Simulation summary

HSE gives the (001) surface of Y4CoPd (C2/c) (10.2 Å film) a vacuum work function of 2.98 eV.
HISS predicts that a film with its surfaces parallel to the (100) planes of LaIr2Al2 (thickness ≈ 8 Å, indices referred to the ordered cell, In substituted for the outermost Al) has a vacuum work function of 3.94 eV.
GGA-PBEsol predicts that the (1 0 0) surface of RuNbO4 (P-421m, No. 113) (film 9.6 angstroms in thickness) has a vacuum work function of 6.09 eV.
GAM gives the (1 0 0) surface of Sc4SiTe3 (I4/mmm, No. 139) (film 8.5 angstroms in thickness) a vacuum work function of 3.40 eV.
vdW-DF-cx predicts that Cl substituting for S in a sheet of Cu2VS4 (1 in 16) (remark: doubtful) has a vacuum work function of 5.83 eV.
BEEF-vdW predicts that a film with its surfaces parallel to the (100) planes of BaInP (thickness ≈ 8 Å, indices referred to the ordered cell, Sr substituted for the outermost Ba) (remark: doubtful) has a vacuum work function of 3.86 eV.
HSE12s gives a (110) film of LaYAgCu (about 8 Å thick) a vacuum work function of 3.09 eV.
r2SCAN+SOC gives the (10-10) surface of Y3Ag2Al (P-3m1) (13.1 Å film) a vacuum work function of 2.97 eV.